DFT results

## monoclinic RbCuMoBr$_{6}$ (space group C2, #5)
r2SCAN+U+rVV10 shifted to the HSE06 gap results
computed excess of the optical onset over the energy gap: 0.21 eV
direct absorption onset at α = 10 μm⁻¹: 1.95 eV
589 nm absorption coefficient due to k-conserving transitions: 4.9 per μm
limiting efficiency of a 0.5-micrometre-thick solar cell based on the direct absorption spectrum: 23.8 %

## monoclinic K$_{2}$Tl$_{3}$NpS$_{6}$ (space group C2/m, #12)
r2SCAN+rVV10 shifted to the HSE06 gap results
computed excess of the optical onset over the energy gap: 0.47 eV
direct absorption onset at α = 10 μm⁻¹: 2.26 eV
589 nm absorption coefficient due to k-conserving transitions: 0.47 per μm
limiting efficiency of a 0.5-micrometre-thick solar cell based on the direct absorption spectrum: 17.4 %

## tetragonal Ba$_{2}$Sr$_{2}$Bi$_{2}$O (space group I4/mmm, #139)
r2SCAN shifted to the HSE06 gap + spin-orbit coupling results
computed excess of the optical onset over the energy gap: 0.06 eV
direct absorption onset at α = 10 μm⁻¹: 1.91 eV
589 nm absorption coefficient due to k-conserving transitions: 15 per μm
limiting efficiency of a 0.5-micrometre-thick solar cell based on the direct absorption spectrum: 10.7 %

## PtAuF6 (space group P-1)
r2SCAN shifted to the HSE06 gap results
computed excess of the optical onset over the energy gap: 0.03 eV
direct absorption onset at α = 10 μm⁻¹: 2.78 eV
589 nm absorption coefficient due to k-conserving transitions: 0.00 per μm
limiting efficiency of a 0.5-micrometre-thick solar cell based on the direct absorption spectrum: 13.7 %